compound	space group	system	functional	remark	result
monoclinic LiCsH4SO5	Cm	(001)-plane biaxial strain: +1.5%	r2SCAN+rVV10	-	electron band mass 1.05 m₀
tetragonal InAu	P4/mmm	ε_[001] = +3%, uniaxial	revPBE+D3(BJ)	doubtful	mean carrier speed at the Fermi energy 12.12 10⁵ m/s